formula, case, functional, remark, average length of the stretching bonds [angstrom]
H/Si(001)-(2×1) (fully covered apart from the reacting sites), "band of the Ge-H stretch of GeH bonded to Ge and two Si (one mode per cell) at the reacting site after the step NH3(g) → NH2* + H* (at the two atoms of one dimer (bare Ge and bare Ge)), computational cell 2.4 nm² in area", PBEsol, the product may have lower forms, 1.545
α-cristobalite SiO2(101) surface with 4.9 single silanol groups per nm², "band of the O-H stretch of hydrogen-bonded OH bonded to Si (the higher in wavenumber of 2 such; one mode per cell) at the reacting site after the step O-H* + Hf(MeCp)2Me(OMe) → O-Hf(MeCp)2(OMe)* + CH4, computational cell 1.6 nm² in area", PBEsol, the product may have lower forms, 0.996